Simulation summary

aqueous species TiO(C2H4O2)2(H2O)3²⁺, distorted octahedral, singlet, ligand bound by 2 carboxyl O, protonated at carboxyl O ×2; ligand, in any protonation state: acetate; ωB97M-V/SMD//B3LYP-D4 with no outer waters; lowest titanium–carboxyl oxygen Wiberg bond order 0.41; largest Wiberg index of the Ti–O bonds to carboxyl donor atoms 0.43; Ti–O(oxo) Wiberg bond order 2.10; lowest Ti–OH2 Wiberg bond index 0.11; greatest Ti–O_w Wiberg index among the water ligands 0.40